Computed values

When Li₃BiBrCl₅ (space group P1, no. 1) is calculated with r2SCAN meta-GGA, the theoretical density is 3.51 g cm⁻³, the decomposition energy (negative if stable) is 22 meV per atom and the cohesive energy is 3.12 eV/atom.
When beryllium titanate (space group R3̄c, no. 167) is calculated with r2SCAN meta-GGA, the theoretical density is 3.86 g cm⁻³, the decomposition energy (negative if stable) is 142 meV per atom and the cohesive energy is 6.45 eV/atom.
We ran r2SCAN+rVV10 on NaWO₂N (space group I4cm, no. 108) and found that its theoretical density is 7.13 g cm⁻³, its decomposition energy (negative if stable) is 74 meV per atom and its cohesive energy is 5.74 eV/atom.
When KLiCdS₂ (space group I4̄m2, no. 119) is calculated with r2SCAN meta-GGA, the theoretical density is 3.16 g cm⁻³ and the decomposition energy (negative if stable) is 16 meV per atom.
We ran r2SCAN meta-GGA on lead monosulfide (space group Cmcm, no. 63) and found that its theoretical density is 7.44 g cm⁻³ and its cohesive energy is 3.53 eV/atom. As measured, PbS (Fm-3m) has a cohesive energy of 570 kJ/mol (heats of formation). As measured, PbS (galena, Fm-3m) has a density of 7.57 g/cm³ (X-ray cell).
When Y₃Cu₃Sb₄ (space group I4̄3d, no. 220) is calculated with r2SCAN meta-GGA, the theoretical density is 7.16 g cm⁻³, the decomposition energy (negative if stable) is 8 meV per atom and the cohesive energy is 4.25 eV/atom.
We ran r2SCAN meta-GGA on TiCH (space group F4̄3m, no. 216) and found that its theoretical density is 3.77 g cm⁻³, its decomposition energy (negative if stable) is 754 meV per atom, its cohesive energy is 4.86 eV/atom and its total DOS at the Fermi energy is 0.20 per eV per atom.
When stannous iodide (space group C2/m, no. 12) is calculated with r2SCAN+rVV10, the theoretical density is 5.38 g cm⁻³, the decomposition energy (negative if stable) is -182 meV per atom and the cohesive energy is 2.64 eV/atom. Measurements on it find a density of 5.28 g/cm³ (298 K) and a cohesive energy of 168 kcal/mol (298 K).
We ran r2SCAN meta-GGA on K₂InAlS₄ (space group I4̄, no. 82) and found that its theoretical density is 2.68 g cm⁻³, its decomposition energy (negative if stable) is 44 meV per atom and its cohesive energy is 3.74 eV/atom.
When P₄N₄Cl₈ (space group I4̄2m, no. 121) is calculated with r2SCAN+D4, the theoretical density is 1.89 g cm⁻³ and the decomposition energy (negative if stable) is 26 meV per atom. As measured, P4N4Cl8 (Pnma) has a density of 1.98 g/cm³ (298 K).
We ran r2SCAN+rVV10 on NaIn2Te4 (space group I422) and found that its theoretical density is 5.35 g cm⁻³, its decomposition energy (negative if stable) is 111 meV per atom, its cohesive energy is 2.81 eV/atom and its total DOS at the Fermi energy is 0.48 per eV per atom.
We ran r2SCAN meta-GGA on BaMg₂Sb₂ (space group I4/mmm, no. 139) and found that its theoretical density is 4.60 g cm⁻³, its decomposition energy (negative if stable) is 43 meV per atom and its cohesive energy is 3.04 eV/atom. Experiment gives BaMg2Sb2 (Al2CaSi2 type, P-3m1) a density of 4.47 g/cm³ (X-ray density).
When Ag₂ZrBr₆ (space group P3̄1c, no. 163) is calculated with r2SCAN+rVV10, the theoretical density is 5.12 g cm⁻³, the decomposition energy (negative if stable) is 16 meV per atom and the cohesive energy is 3.41 eV/atom.
When KAg₂Cl₃ (space group Immm, no. 71) is calculated with r2SCAN+rVV10, the theoretical density is 4.10 g cm⁻³, the decomposition energy (negative if stable) is 29 meV per atom and the cohesive energy is 3.05 eV/atom.
When Cd₃AsI₃ (space group Pmm2, no. 25) is calculated with r2SCAN+rVV10, the theoretical density is 5.17 g cm⁻³, the decomposition energy (negative if stable) is 15 meV per atom and the cohesive energy is 2.13 eV/atom.
We ran r2SCAN+rVV10 on CdI2-type anhydrous magnesium chloride and found that its theoretical density is 2.39 g cm⁻³, its decomposition energy (negative if stable) is -1445 meV per atom and its cohesive energy is 3.71 eV/atom. In experiments on MgCl2 (R-3m), the cohesive energy is 3.54 eV per atom (heats of formation). In experiments on MgCl2 (rhombohedral, R-3m), the density is 2.32 g/cm³.
We ran r2SCAN meta-GGA on Y₅Ac₄Rh₃Au₃ (space group R3, no. 146) and found that its theoretical density is 8.88 g cm⁻³, its decomposition energy (negative if stable) is 69 meV per atom, its cohesive energy is 4.78 eV/atom and its total DOS at the Fermi energy is 0.95 per eV per atom.
We ran rev-vdW-DF2 on ReNCl4 (space group I4) and found that its theoretical density is 4.18 g cm⁻³ and its decomposition energy (negative if stable) is 79 meV per atom.
When Dy₃Hg₃Sn₂ (space group Cmcm, no. 63) is calculated with r2SCAN meta-GGA, the theoretical density is 11.06 g cm⁻³ and the total DOS at the Fermi energy is 0.437 per eV per atom.
When ScPd₃H (space group Pm3̄m, no. 221) is calculated with r2SCAN meta-GGA, the theoretical density is 9.32 g cm⁻³, the decomposition energy (negative if stable) is 22 meV per atom, the cohesive energy is 4.44 eV/atom and the total DOS at the Fermi energy is 0.09 per eV per atom.
When In₂SbTe (space group P4/mmm, no. 123) is calculated with r2SCAN meta-GGA, the theoretical density is 6.85 g cm⁻³, the decomposition energy (negative if stable) is 114 meV per atom, the cohesive energy is 2.65 eV/atom and the total DOS at the Fermi energy is 0.32 per eV per atom.
We ran r2SCAN meta-GGA on La₂YAl (space group P4/mmm, no. 123) and found that its theoretical density is 5.49 g cm⁻³, its decomposition energy (negative if stable) is 62 meV per atom, its cohesive energy is 4.09 eV/atom and its total DOS at the Fermi energy is 0.98 per eV per atom.
We ran r2SCAN+rVV10 on RbScBrCl₂ (space group Cmcm, no. 63) and found that its theoretical density is 3.37 g cm⁻³, its decomposition energy (negative if stable) is 9 meV per atom, its cohesive energy is 4.00 eV/atom and its total DOS at the Fermi energy is 0.35 per eV per atom.
When magnesium potassium phosphate (space group Pna2₁, no. 33) is calculated with r2SCAN+rVV10, the theoretical density is 2.60 g cm⁻³, the decomposition energy (negative if stable) is 12 meV per atom and the cohesive energy is 5.27 eV/atom.
We ran r2SCAN+rVV10 on thallium calcium chloride (space group Pnma, no. 62) and found that its theoretical density is 4.10 g cm⁻³, its decomposition energy (negative if stable) is 8 meV per atom and its cohesive energy is 3.88 eV/atom. In the lab, TlCaCl3 (phase not stated) shows a density of 3.77 g/cm³.
We ran HSE06 hybrid DFT on ScTiN₂ (space group I4₁/amd, no. 141) and found that its theoretical density is 4.93 g cm⁻³.
When Li2HgSiTe4 (space group I-42m) is calculated with r2SCAN+rVV10, the theoretical density is 5.22 g cm⁻³, the decomposition energy (negative if stable) is 8 meV per atom and the cohesive energy is 2.87 eV/atom.
We ran r2SCAN meta-GGA on sodium sulfocyanate (space group R3m, no. 160) and found that its theoretical density is 1.72 g cm⁻³, its decomposition energy (negative if stable) is 113 meV per atom and its cohesive energy is 4.50 eV/atom. In experiments on NaSCN (Pnma), the density is 1.7 g/cm³.
We ran r2SCAN meta-GGA on AcRuSi (space group P4/nmm) and found that its theoretical density is 8.27 g cm⁻³, its cohesive energy is 5.60 eV/atom and its total DOS at the Fermi energy is 0.625 per eV per atom.
We ran r2SCAN+rVV10 on Na₂MgSn (space group P6₃/mmc, no. 194) and found that its theoretical density is 2.88 g cm⁻³, its decomposition energy (negative if stable) is -35 meV per atom and its cohesive energy is 2.17 eV/atom.
When BaPdH₂ (space group P4/mbm, no. 127) is calculated with r2SCAN meta-GGA, the theoretical density is 6.27 g cm⁻³, the decomposition energy (negative if stable) is 12 meV per atom, the cohesive energy is 3.29 eV/atom and the total DOS at the Fermi energy is 0.05 per eV per atom.
We ran r2SCAN meta-GGA on barium metaantimonate (space group P3̄1m, no. 162) and found that its theoretical density is 5.56 g cm⁻³, its decomposition energy (negative if stable) is -155 meV per atom and its cohesive energy is 4.76 eV/atom.